* rutile phase of TiO2, (100) film strained 25% of the way to the lattice of MoO2, space group Pnnm, the ideal rutile cell's axes: DFT (LDA) (remark: not checked against measurements; undoped rutile TiO2 comes out much too soft) ionic polarization P_ion (nominal charges) 0.0 μC cm⁻²
* amorphous SiO2 with 4.1 OH per nm², reaction Mo(CO)6 → Mo(CO)5* + CO at a full inhibitor layer of HCOOH (bound by HCOOH + OH* → CHO2* + H2O; 4.1 per nm²), 1.45 nm² cell: r2SCAN+rVV10 (remark: not checked against measurements; an unconfirmed saddle; one patch of a glass that a learned potential made; the slab has a lower form) saddle-point energy relative to the isolated reactants 0.90 eV, activation energy Ea referenced to the adsorbed state 1.45 eV, increase in TS energy caused by the inhibitor, relative to the uninhibited surface, each at its best site 0.53 eV
* Cl at the coincidence interface of Ir(111) with Si-terminated 3C-SiC(111), substituting on the most open Ir site, one solute atom per 0.77 nm², matched at 4:3 surface cells, rotated by 30°, SiC strained by 1.9% and 1.9%: DFT-r2SCAN (remark: not checked against measurements; an idealized interface, with no sites tried inside the SiC) dopant or impurity segregation energy, bulk Ir substitutional site as zero (negative if trapped) -1.48 eV
* 3C-SiC [F-43m], Hf on C's site, neutral, Hf relaxed off the site, like an interstitial beside a vacancy: PBEsol (partly with r2SCAN force constants) + T-matrix and Boltzmann transport (remark: the same calculation in r2SCAN missed its lab check; may not be converged in the phonon mesh; from a small supercell, whose images affect the defect strongly) critical defect density nc for a 10% loss of lattice thermal conductivity (LTC) at room temperature 1.4e+18 cm^-3, critical defect density nc for a 50% loss of lattice thermal conductivity (LTC) at room temperature 2.1e+19 cm^-3
* hydroxylated (010) surface of β-Ga2O3 with terminal and bridging OH densities of 5.8 and 5.8 nm⁻², respectively, reaction O-H* + GaEt3 → O-GaEt2* + C2H6 (first ligand exchange), slab model with a 1.37 nm² lateral cell: r2SCAN+rVV10 TS distance between the H and C atoms that become bonded 1.40 Å, TS distance between the Ga and O atoms that become bonded 2.99 Å, transition-state interatomic distance of the O–H bond broken in the reaction 1.27 Å, transition-state interatomic distance of the Ga–C bond broken in the reaction 2.19 Å, lower bound on ν‡ (imaginary mode, absolute value) 1126 cm^-1
* the reaction CH3CH2CH2CH3* → CH3CH2CH2CH2* + H* on Ni/Si-terminated NiSi(010) (axes b < a < c): RPBE//rev-vdW-DF2 (remark: the reactant is unbound in this method, so this means little) activation energy from the adsorbed reactant 1.51 eV
* gaseous IrCp(CO)(PF3), name: carbonyl(cyclopentadienyl)(trifluorophosphine)iridium: ωB97X-D3(BJ) min. Ir-C distance (centre to ligand) 1.857 Å, center-to-ligand d_max(Ir–C) 2.290 Å, Ir–P distance 2.130 Å, angle subtended at Ir by C and the cyclopentadienyl ring centre 136 degrees, θ(C–Ir–P) 89 degrees, Cp–Ir–P bond angle 135 degrees
* H-covered Si(001)-2×1, strained by −3.0% in its plane, reaction H* + H* → H2(g) (recombinative desorption) at the two atoms of one dimer (Si-H and Si-H), 2.22 nm² cell: r2SCAN+rVV10 (remark: not checked against measurements) ΔE_rxn (separated products) 2.20 eV, reaction energy to the adsorbed products, before desorption 2.15 eV, desorption energy of the volatile product 0.06 eV
* isolated neutral Ge–Rh atom pair, zero of energy at infinitely separated atoms, lowest electronic state obtained: scalar-relativistic ωB97M-V (remark: not checked against measurements) interatomic potential energy U(r) at r = 0.7 Å 653.4 eV, interatomic potential energy U(r) at r = 0.8 Å 397.7 eV, interatomic potential energy U(r) at r = 0.9 Å 249.1 eV, interatomic potential energy U(r) at r = 1 Å 157.2 eV, interatomic potential energy U(r) at r = 1.1 Å 98.29 eV, interatomic potential energy U(r) at r = 1.2 Å 59.71 eV
* bond scission in Mo(NH)(PF3)3* to give Mo(PF3)3* and NH* on a β-Mo2N(001) slab terminated by Mo and N atoms: RPBE//rev-vdW-DF2 (remark: this method puts whole depositions too far uphill) reaction energy at infinite separation of the adsorbed species -0.14 eV
* fluorinated α-Al2O3 (0001) surface with an F coverage of 15.3 nm⁻², reaction Al* + 3 F* + 2 CH4(g) → Al vacancy + AlF(CH3)2(g) + 2 HF(g) at a top Al atom (originally bonded to 3 O and 3 F), periodic surface cell, 1.37 nm² in area: RPBE//r2SCAN+rVV10 (remark: r2SCAN+rVV10 missed its lab check on which materials etch) ΔE_overall per atom removed 5.99 eV
* Ru [P63/mmc], cleavage through a sheet of Mg on Ru sites in the (0001) plane, 3.95 Mg per nm² or 1 per 4 primitive cells of the plane, neutral cell, cut between atomic planes 2.13 Å apart: DFT-r2SCAN (remark: this method missed its lab check) change in relaxed ideal work of fracture per Mg atom (energy at the new surface minus that in the bulk, negative if embrittling) -1.50 eV, relative change in relaxed cleavage energy compared with the pristine crystal -16.6 %
* clean silicon(001)-2×1 with its top two layers of germanium, reaction GeH4(g) → GeH3* + H* (dissociative adsorption) at the two atoms of one dimer (bare Ge and bare Ge), slab model with a 2.36 nm² lateral cell: r2SCAN+rVV10 transition-state interatomic distance of the Ge–Ge bond made in the reaction 2.86 Å, TS distance between the H and Ge atoms that become bonded 1.66 Å, transition-state interatomic distance of the Ge–H bond broken in the reaction 1.88 Å, lower bound on ν‡ (imaginary mode, absolute value) 333 cm^-1
* gas-phase reaction Al(CH3)2Br → Al(CH2)Br + CH4: PBE0-D3(BJ) size of the transition state's single imaginary frequency 1256 cm^-1, stretched C-H bond length in the TS geometry (bond breaking) 1.674 Å, stretched Al-C bond length in the TS geometry (bond breaking) 2.177 Å, C–H distance in the transition state, forming bond 1.334 Å
* GaP, Ge replacing Ga, defects of charge +1 at 1 × 10²⁰ cm⁻³, no scattering by free electrons or holes: r2SCAN + T-matrix and Boltzmann transport (remark: this method missed its lab check on dopants that give free carriers) mean rate of pure mass-difference scattering of phonons by defects at 0.5 THz 1.6e-05 ns⁻¹, mean rate of pure mass-difference scattering of phonons by defects at 1 THz 0.00029 ns⁻¹, mean rate of pure mass-difference scattering of phonons by defects at 1.5 THz 0.0019 ns⁻¹, mean rate of pure mass-difference scattering of phonons by defects at 2 THz 0.0093 ns⁻¹, mean rate of pure mass-difference scattering of phonons by defects at 3 THz 0.16 ns⁻¹
* adsorbed Al(C2H5)F2 on the Al-terminated γ-TiAl(110) surface: rev-vdW-DF2 change in zero-point energy upon adsorption 0 eV, q_Bader(ads) -1.03 e, ΔΦ_ads at an area of 1.37 nm² per adsorbate 0.19 eV, highest harmonic wavenumber of the adsorbate 2963 cm^-1
* monoclinic HfO2 [P21/c], interstitial H, charge 0, spin 1/2, about C1 symmetry, nucleus: O with 1 H at 1.80 Å and 3 Hf at 2.07 to 2.15 Å, 1.8 Å from the atom with the most spin: r2SCAN on HSE06 geometries (remark: this charge is never the stable one) eQV_zz/h at the ¹⁷O nucleus 1.22 MHz, site spin magnetisation (Voronoi-cell integration) 0.142 electrons
* Si–N bond cleavage by aqueous HF2⁻ in the silicon nitride cluster model Si(NH2)(OH)2-N(SiH3)2, 3 added explicit waters, c(etchant) = 1 mol/L, along the associative path: ωB97M-V/SMD//B3LYP-D4 (remark: this method missed its lab check; in ωB97M-V/SMD it lies below a neighboring minimum, so is no barrier from that side) Gibbs energy ΔG of transition state 3 (hydrogen transfer step) with respect to infinitely separated reactants at 25 °C 29.1 kJ/mol
* Rh2Si [Pnma]: DFT-PBEsol (remark: not checked against measurements) AFS (sum of spin-up and spin-down) 23.3 Å⁻², average Fermi velocity 2.81 ×10⁵ m/s, electronic density of states at the Fermi energy, N(EF) 0.789 states/(eV atom)
* gaseous SiF(NHMe), name: fluoro(methylamido)silicon: ωB97M-V without VV10//ωB97X-D3(BJ) total dipole moment 2.48 D
* hexagonal La2O3 [No. 164], O vacancy, O site type: 6 × La at mean 2.73 Å, spin polarization 0 μB at q = +2 and 1 μB at q = +1, metastable minimum used for q = +2: DFT-r2SCAN (remark: the host also self-traps holes; such barriers missed their lab check, and real ones can be far lower) classical hole-capture energy barrier from the crossing of the configuration-coordinate curves, initial charge +1 1.07 eV, Marcus-theory energy barrier to hole capture, initial charge +1 0.66 eV
* reaction cyclo[C(CH3)(O)CHCHCHCH]* → (MeCp)* + O* on Ir(211): r2SCAN+rVV10//rev-vdW-DF2 (remark: not checked against measurements) reaction energy at infinite separation of the adsorbed species -0.93 eV
* β-ZrF4(100) with one added ZrF4 unit, reaction Zr(C2H5)* + 3 F* → ZrF3(C2H5)(g) at the added Zr atom (originally bonded to 6 F), 1.54 nm² cell: r2SCAN+rVV10 (remark: not checked against measurements) desorption energy of the etching product 2.39 eV
* gas-phase ligand exchange Ni(CH2CHCH2)Cp + Al(CH3)3 → Ni(CH2CHCH2)(CH3) + Al(CH3)2Cp: PBE0-D3(BJ)//ωB97X-D3(BJ) (remark: not checked against measurements) enthalpy change of the reaction at 298 K 131.7 kJ/mol